First-principles data

[PET-OMat-S (machine-learned potential)] L21 MnCu₂Al, neutral Cu_{Mn} defect, 32-atom simulation cell, with respect to the elemental phases: formation enthalpy = 0.1 eV
[hybrid DFT (HSE06)] Mg3ZrPt2 (space group Pmc21), (110) surface, 7.4 Å film: near-Fermi-level density of states (DOS, window half-width ≈ 0.2 eV) = 0.464 states/eV per atom
[DFT (r2SCAN)] trigonal LaCoPoO₆ (space group P312), neutral Heᵢ defect, 27-atom simulation cell, with respect to the elemental phases: formation enthalpy = 0.7 eV
[DFT (r2SCAN)] orthorhombic CrIr (space group Cmmm): near-Fermi-level density of states (DOS, window half-width ≈ 0.2 eV) = 0.924 states/eV per atom, average Fermi velocity = 2.955 10⁵ m/s
[hybrid DFT (HSE06)] orthorhombic Y₂ZnAl (space group Amm2), neutral V_{Zn} defect, 24-atom simulation cell, with respect to the elemental phases (remark: doubtful: it includes the strain energy of another functional's geometry): formation enthalpy = 1.8 eV
[HSEsol] rhombohedral CsAcS₂(11-20) surface (space group R-3m), 11.1-Å-thick slab: calculated smallest direct gap = 3.047 eV
[DFT (r2SCAN)] TbCuAs2 (space group P4/nmm): near-Fermi-level density of states (DOS, window half-width ≈ 0.4 eV) = 0.812 states/eV per atom, DOS spin polarization near E_F = -72.29 %, max. atomic spin moment m_s = 5.999 μ_B
[PET-OMat-S (machine-learned potential)] monoclinic Y₃Ag₃Al₈ (space group C2/m), Ge_{Al} defect (5-fold site), 1 out of 16: ΔE_sub = 0.0 eV
[DFT (PBEsol)] monoclinic Ge₆S₃SeTe₂ (space group Pm): cell length a = 6.933 Å, b = 3.923 Å, cell length c = 9.780 Å
[DFT (r2SCAN)] RuIr4 (space group R-3m), (10-11) surface, 4.7 Å film: surface formation energy = 3.0 J m⁻²
[DFT-LDA] tetragonal YCu₂Si₂(100) surface (space group I4/mmm), 7.9-Å-thick slab (remark: doubtful: it includes the strain energy of another functional's geometry): surface formation energy = 1.9 J m⁻²
[hybrid DFT (HSE06)] monoclinic BaSrCo₄O₆ (space group C2/m): max. atomic spin moment m_s = 0.930 μ_B
[r2SCAN+SOC] tetragonal Sc₄Ge₂O (space group I4/mmm), Bi_{Ge} defect, 1 out of 10: near-Fermi-level density of states (DOS, window half-width ≈ 0.4 eV) = 0.751 states/eV per atom
[hybrid DFT (HSE06)] monoclinic K₂YSbS₄ (space group P2/m): calculated widest gap in the density of states around E_F = 2.212 eV, calculated highest occupied to lowest unoccupied eigenvalue gap = 2.212 eV
[DFT (PBEsol)] monoclinic W₂MoN₃ (space group C2), neutral V_{N} defect, 36-atom simulation cell, with respect to the elemental phases: formation enthalpy = 0.3 eV
[DFT (r2SCAN)] tetragonal Ca₂Pd₄AlGe₃ (space group P-4m2), neutral Pdᵢ defect, 30 atoms/cell: maximum atomic displacement in the host lattice = 0.440 Å